Task: estimate the HSEsol result for Al4SiTe4 [I-4].
Answer: formation energy -0.43 eV per atom